- aqueous cleavage of the Si-O bond of Si(CH2Cl)(OH)2-OSiH3 (a cluster model of a low-k film or a silane's monolayer) by water, +3 explicit H2O, pure H2O, associative: ωB97M-V/C-PCM//B3LYP-D4 (remark: this method missed its lab check; the change with temperature is unreliable) log10 of the Eyring rate per bond in s⁻¹ (80 °C, in pure water) -3.1, log10 of the Eyring rate per bond in s⁻¹ (160 °C, in pure water) -2.0
- Si-F cleavage by H2O(l) in Si(OH)F₂-F, +3 explicit H2O, pure H2O, associative: r2SCAN-D4/SMD//B3LYP-D4 (remark: this method missed its lab check; the change with temperature is unreliable) log10 of the Eyring rate per bond in s⁻¹ (80 °C, in pure water) 7.9, log10 of the Eyring rate per bond in s⁻¹ (160 °C, in pure water) 7.3
- the aqueous cleavage of the Si-O bond of Si(OH)2F-OSi(OH)3 (a cluster model of SiO2) by OH⁻, 6 further explicit waters, etchant at 1 mol/L, associative path: LC-ωPBE-D3(BJ)/SMD//B3LYP-D4 (remark: this method missed its lab check; the change with temperature is unreliable) log10 of the Eyring rate per bond in s⁻¹ (80 °C, 1 mol/L of etchant) 6.2
- aqueous oxidation of the Si-Si bond of SiF-Si at a corner of a ten-atom cage cut from silicon and capped with H, as on a (111) face (a cluster model of silicon) by H2O2, 3 extra explicit H2O, [etchant] = 1 M, multistep oxidation pathway: PBE0-D3(BJ)/SMD//B3LYP-D4 (remark: this method missed its lab check; the change with temperature is unreliable) log10 of the Eyring rate per bond in s⁻¹ (80 °C, 1 mol/L of etchant) 0.2